{"compound": "cleavage of the CF2I–F bond in gas-phase CF3I", "method": "ωB97M-V//ωB97X-D3(BJ)", "remark": "not checked against measurements", "dissociation energy at 0 K [eV]": 5.17}
{"compound": "molybdenite (molybdenum disulphide)", "space_group": "P63/mmc, No. 194", "system": "Cr at the Mo position (Cr_{Mo})", "method": "HSE06", "d_min(Cr–S), q = 0 [Å]": 2.32, "Cr off-site displacement, q = 0 [Å]": 0.01, "d_min(Cr–S), q = -1 [Å]": 2.30, "Cr off-site displacement, q = -1 [Å]": 0.13}
{"compound": "reaction H2* + Br* → HBr* + H* on Si-terminated C54-TiSi2(111)", "method": "rev-vdW-DF2", "remark": "this method missed its lab check; DFT didn't follow the whole path", "energy barrier measured from the isolated adsorbed reactants [eV]": 0.94}
{"compound": "the gas-phase dissociative ionization e⁻ + SnCl3(NH2) → SnCl2(NH2)⁺ + Cl + 2 e⁻", "method": "ωB97M-V//ωB97X-D3(BJ)", "remark": "not checked against measurements", "thermodynamic threshold energy at 0 K [eV]": 11.61}
{"compound": "methyl-terminated amorphous SiO2 with residual OH (2.8 Si-CH3 and 1.4 OH per nm²), a model of SiOCH", "system": "reaction C2F3O2* + H* → CF3COOH at a full inhibitor layer of CF3COOH (bound by CF3COOH + OH* → C2O2F3* + H2O; 0.7 per nm²), 1.45 nm² supercell", "method": "HSE06-D3(BJ)//r2SCAN+rVV10", "remark": "r2SCAN+rVV10 missed its lab check on layers' densities and losses; from a constrained structure, not a true saddle; one patch of a glass that a learned potential made; the products lie above the transition state; the saddle may be that of another motion; the slab may have a lower form", "activation energy barrier [eV]": 4.12}
{"compound": "amorphous Ta2O5 with 4.7 OH per nm²", "system": "reaction O-H* + Hf(NEtMe)4 → O-Hf(NEtMe)3* + HNEtMe (Hf(NEtMe)4 = tetrakis(ethylmethylamido)hafnium), 1.27 nm² cell, gas at 10 Pa", "method": "transition-state theory on HSE06-D3(BJ)//r2SCAN+rVV10", "remark": "r2SCAN+rVV10 missed its lab check on sticking probabilities; an upper limit; no saddle was found; one patch of a glass that a learned potential made; the slab has a lower form", "base-10 logarithm of the reactive sticking coefficient, 250 °C": 0.0}
{"compound": "homogeneous gas reaction WOCl4 + SiCl3 → WOCl3 + SiCl4 (abstraction route)", "method": "collision theory for hard spheres 5 Å across", "remark": "not checked against measurements; no saddle was found, and the real rate may be far lower; one step's saddle wasn't found in DFT", "upper bound on log10(k∞/cm³ molecule⁻¹ s⁻¹) at 100 °C": -9.6, "upper bound on log10(k∞/cm³ molecule⁻¹ s⁻¹) at 200 °C": -9.6, "upper bound on log10(k∞/cm³ molecule⁻¹ s⁻¹) at 300 °C": -9.6, "upper bound on log10(k∞/cm³ molecule⁻¹ s⁻¹) at 400 °C": -9.5}
{"compound": "a free-standing (110) film of 8 cation layers cut from monoclinic (P21/c) ZrO2", "system": "with 4 H2O taken up on each face per 39 Å² cell", "method": "one-shot HSE06 on r2SCAN+rVV10 orbitals and geometries", "remark": "the same calculation in r2SCAN+rVV10 missed its lab check", "surface formation energy (mean of both faces, relative to the crystal and free H2O at 0 K) [J/m2]": -0.45, "E_ads per H2O on the clean slab (negative if exothermic) [eV]": -1.097}
{"compound": "bare Ru(0001) surface", "system": "tetrakis(dimethylamido)hafnium adsorbed on a full inhibitor layer of isopropanol (bound by iPrOH → C3H7O* + ½ H2; 3.8 per nm²), less one molecule per cell,, 1.57 nm² surface unit cell, gas-phase pressure of 10 Pa", "method": "transition-state theory on rev-vdW-DF2//r2SCAN+rVV10", "remark": "not checked against measurements; it binds more strongly between the inhibitors; rates may be too high at low temperature; the inhibitors move aside, over an unknown barrier; with estimated vibrations", "log10 of the equilibrium site occupancy (fraction of sites) by the intact molecule at 250 °C, neglecting reactions": -15.7}
{"compound": "silicon", "system": "Sb–vacancy pair (E center) (v_{Si}–Sb_{Si}), charge 0, spin 1/2, about Cs symmetry, nucleus: Si with 4 Si at 2.35 to 2.36 Å, 3.83 Å from the atom with the most spin, mean of 2 alike", "method": "r2SCAN on HSE06 geometries", "remark": "the ground state is unsure; the isotropic part lacks core polarization", "isotropic part of the ²⁹Si hyperfine tensor [MHz]": -28.5, "²⁹Si dipolar hyperfine coupling T (A∥ = a_iso + 2T) [MHz]": -4.62}
{"compound": "In-Ga-Zn oxide (amorphous, 1:4:1 metal atomic ratio)", "system": "Ga atom (bonded to 4 O at 1.82 to 1.90 Å) (the 2nd highest in coupling of 3 such), quenched sample no. 1, free of defects", "method": "r2SCAN", "remark": "such values missed their lab check; a learned potential made the glass", "⁷¹Ga quadrupole coupling C_Q (eQV_zz/h) [MHz]": -12.6, "EFG tensor asymmetry": 0.88}
{"compound": "amorphous Si3N4 substrate covered with NH2 at 4.3 per nm² and NH at 4.3 per nm²", "system": "etch step (*N)2(*NH)Si(NH2) + HF(g) → (*N)2(*NH)SiF + NH3(g) (HF replacing NH2), Si site, reactant r(Si-N) = 1.71, 1.71, 1.81, 1.85 Å, rupture of the 1.71 Å bond, A_cell = 1.16 nm²", "method": "r2SCAN+rVV10", "remark": "not checked against measurements; one patch of a glass that a learned potential made; one site of one small amorphous model; the surface is metastable, as it has a lower form", "adsorption energy E_ads before reaction (negative = exothermic) [eV]": -0.68, "reaction energy from separated reactants to separated products at the most favorable site found [eV]": -1.01}
{"compound": "Sc-doped zinc-blende AlN (66.7% of cations replaced)", "system": "zero pressure, one Sc32Al16N48 SQS", "method": "r2SCAN+rVV10", "Q_Bader(Al), mean [e]": 2.47, "Q_Bader(Sc), mean [e]": 1.86, "Q_Bader(N), mean [e]": -2.07}
{"compound": "isolated neutral Cl–Pb atom pair", "system": "ΔE = E_pair − ΣE_atom, lowest electronic state identified", "method": "scalar-relativistic PBE0", "remark": "not checked against measurements", "interaction energy at a separation of 0.7 Å [eV]": 676.8, "interaction energy at a separation of 0.8 Å [eV]": 410.8, "interaction energy at a separation of 0.9 Å [eV]": 257.3}
{"compound": "an isolated pair of neutral Sb and Ba atoms", "system": "lowest electronic state found, head-on collision, by centre-of-mass energy", "method": "scalar-relativistic r2SCAN", "remark": "not checked against measurements", "minimum interatomic separation R_min in a collision at 1000 eV [Å]": 0.746, "minimum interatomic separation R_min in a collision at 3000 eV [Å]": 0.536}
{"compound": "amorphous In-Ga-Zn oxide (In:Ga:Zn = 2:1:1)", "system": "99 O atoms, defect-free, quenched sample 7", "method": "HSE06 on r2SCAN geometries", "remark": "such values missed their lab check; a learned potential made the glass", "mean absolute ¹⁷O quadrupolar coupling constant C_Q over all sites [MHz]": 3.95, "site-averaged magnitude of the ¹⁷O NMR quadrupolar coupling C_Q (54 sites with 3 metal atoms in the first coordination shell) [MHz]": 4.96, "site-averaged magnitude of the ¹⁷O NMR quadrupolar coupling C_Q (45 sites with 4 metal atoms in the first coordination shell) [MHz]": 2.73}
{"compound": "amorphous InGaZnO4 cooled from the melt at 270 K/ps", "system": "O atom (bonded to 2 In, 1 Ga and 1 Zn at 1.85 to 2.31 Å), quenched sample no. 7, free of defects", "method": "r2SCAN with semicore states", "remark": "such values missed their lab check; a learned potential made the glass", "electric quadrupole coupling constant C_Q of the O-17 nucleus [MHz]": 3.72}
{"compound": "aqueous cleavage of the Si-N bond of Si(NH2)3-NH2 (a cluster model of silicon nitride) by H2O2 (keeping its O-O bond)", "system": "3 extra explicit H2O, [etchant] = 1 M, associative pathway", "method": "ωB97M-V/C-PCM//B3LYP-D4", "remark": "this method missed its lab check", "G(reactant complex) − G(separated reactants) at 25 °C [kJ/mol]": 18.5, "free energy of the Si–O bond-forming transition state TS1 relative to the isolated reactants at 25 °C [kJ/mol]": 57.5, "ΔGIM relative to the sum of the isolated reactants (adduct intermediate, T = 25 °C) [kJ/mol]": 3.1, "ΔG‡(TS2) with respect to the separated reactants for Si–N bond scission at 25 °C [kJ/mol]": 7.1, "free energy of the product complex with respect to the isolated reactants at 25 °C [kJ/mol]": -40.2}
{"compound": "cadmium telluride", "system": "H–As defect pair (H_{i}–As_{Te}), charge state 0, C_3v symmetry", "method": "PBEsol at r2SCAN's lattice", "H-As bond distance at the defect in the 64-site cell with one k-point [Å]": 1.559}
{"compound": "Zn-V co-doped h-BN-like AlN (4.17% Zn, 2.08% V of cation sites), constrained to be planar", "system": "zero pressure, one Al45Zn2VN48 SQS", "method": "r2SCAN+rVV10", "remark": "not checked against measurements", "relative energy with respect to the wurtzite phase [meV per formula unit]": 209.0}
{"compound": "wz-GaN:Zn,Ti with 8.33% Zn and 8.33% Ti as percentages of all cation sites", "system": "stress-free, Ga40Zn4Ti4N48 SQS supercell, one configuration, monodomain", "method": "LDA", "remark": "not checked against measurements", "piezoelectric coefficient e33 [C/m2]": 0.94, "piezoelectric coefficient e31 [C/m2]": -0.46, "piezoelectric coefficient e15 [C/m2]": -0.27, "piezoelectric modulus e31,f of a laterally clamped film [C/m2]": -0.75}
{"compound": "InP (F-43m) with Si on 3.12% of the P sites (6.1×10²⁰ cm⁻³)", "system": "periodic array of neutral dopants, at the undoped r2SCAN+rVV10 lattice, no spin-orbit coupling", "method": "LAK on r2SCAN geometries", "remark": "the same calculation in HSE06 missed its lab check", "computed dopant-induced band-gap change ΔEg between host-derived band edges [eV]": -0.073}
{"compound": "near-interface trivalent silicon (two Si back bonds, one O back bond), HfO2/SiO2 bilayer on Si(001)", "system": "0.5 Å into the Si from interface 4, the lower (001) face of Si against SiO2, total charge 0, reaction: Si• + H2O → Si-OH + H", "method": "LC-ωPBE", "remark": "one path at one site in one model; the released atom ends up bonded, not free; not checked against measurements", "energy of the transition state relative to the final state [eV]": 1.85}
{"compound": "amorphous Al2O3 with 7.2×10¹⁴ OH/cm²", "system": "reaction [C4H9O3P]H* + MoF6 → [C4H9O3P]MoF5* + HF at a full inhibitor layer of butylphosphonic acid (bound by BuPO3H2 + OH* → PC4H10O3* + H2O; 5.4 per nm²), 1.11 nm² surface unit cell, gas-phase pressure of 10 Pa", "method": "transition-state theory on HSE06-D3(BJ)//r2SCAN+rVV10", "remark": "not checked against measurements; one patch of a glass that a learned potential made; the reference layer relaxed to a lower form; the slab has a lower form; with estimated vibrations", "log10 of the net rate per site in s⁻¹ at 250 °C, ignoring competing reactions": -14.4, "log10 of the net rate per site in s⁻¹ at 400 °C, ignoring competing reactions": -11.3, "log10 of the net rate per site in s⁻¹ at 550 °C, ignoring competing reactions": -9.3}
{"compound": "GaN:Sn (P63mc, [Sn] = 2.7×10²¹ cm⁻³, 6.25% of Ga sites)", "system": "neutral dopants arranged periodically, fixed undoped r2SCAN cell, without spin-orbit interaction", "method": "HSE06 on r2SCAN geometries", "remark": "not checked against measurements", "EF relative to the CB edge (undoped host, rigid bands, equal number of added electrons) [eV]": 1.897, "g(EF) of the undoped host in the rigid-band model at equal electron concentration [per eV per cm³]": 3.6e+21}
{"compound": "SrTiO3 with the perovskite structure", "system": "pseudomorphic (001) layer, in-plane strain εxx = εyy = -1%, I4cm, pseudocubic axes b ≥ a, one domain, constant-strain conditions at 0 K", "method": "r2SCAN+rVV10 with PBEsol's Born charges and ε∞", "remark": "this method missed its lab check; functionals disagree over twofold along one direction; functionals disagree on how polar it is; the cell is polar, so this may be a frozen ferroelectric's response; omits the quantum motion that keeps real SrTiO3 non-polar", "mean zero-frequency dielectric permittivity ε(0)": 193, "static out-of-plane permittivity": 110, "static dielectric tensor component εaa": 234, "static εr along b": 234, "static permittivity εc": 110}
{"compound": "SiCl3CH2CHCH2* → SiCl2CH2CHCH2* + Cl* on Co/Si-terminated CoSi(100)", "method": "optB88-vdW//rev-vdW-DF2", "remark": "not checked against measurements; an adsorbed state has a lower form, perhaps behind a barrier", "energy of reaction with all species adsorbed separately [eV]": -1.07}
{"compound": "P21/c monoclinic phase of HfO2 with Nd dopants at 12.5% of cation sites and charge-neutralizing O vacancies at 3.12% of sites", "system": "zero pressure, one Hf28Nd4O62 SQS", "method": "PBEsol", "remark": "not checked against measurements; 4f levels left out", "computed Eg (counting any defect levels) [eV]": 3.73}
{"compound": "the aqueous cleavage of the Si-Si bond of Si(OH)3-SiH2OH (a cluster model of silicon) by F⁻", "system": "3 further explicit waters, etchant at 1 mol/L, associative path", "method": "LC-ωPBE-D3(BJ)/SMD//B3LYP-D4", "remark": "this method missed its lab check", "G(reactant complex) − G(separated reactants) at 25 °C [kJ/mol]": 14.0, "free energy of the Si–F bond-forming transition state TS1 relative to the isolated reactants at 25 °C [kJ/mol]": 42.6, "Gibbs energy change from the separated reactants to the first intermediate (adduct) at 25 °C [kJ/mol]": 30.7, "Gibbs free energy of TS2 (Si–Si bond cleavage) relative to the separated reactants at 25 °C [kJ/mol]": 81.5, "ΔG(IM2) relative to isolated reactants (bond cleaved, new group on central atom, T = 25 °C) [kJ/mol]": 56.9, "relative Gibbs energy of the third transition state (hydrogen transfer, 25 °C, separated reactants = 0) [kJ/mol]": 57.5}
{"compound": "gas-phase dissociative ionization e⁻ + SiH3(SiMe3) → SiH3 + SiMe3⁺ + 2 e⁻", "method": "CCSD(T)//ωB97X-D3(BJ)", "remark": "not checked against measurements", "thermodynamic threshold energy at 0 K [eV]": 9.60}
{"compound": "the gas-phase dissociative electron attachment e⁻ + MoHCl4 → MoCl4 + H⁻", "method": "PBE0-D3(BJ)//ωB97X-D3(BJ)", "remark": "not checked against measurements", "thermodynamic threshold energy at 0 K [eV]": 0.65}
{"compound": "amorphous In-Ga-Zn oxide (In:Ga:Zn = 2:1:3)", "system": "O atom (bonded to 1 In, 1 Ga and 2 Zn at 1.86 to 2.20 Å) (the lower in coupling of 2 such), defect-free, quenched sample 2", "method": "LAK on r2SCAN geometries", "remark": "such values missed their lab check; a learned potential made the glass", "electric quadrupole coupling constant C_Q of the O-17 nucleus [MHz]": -2.46}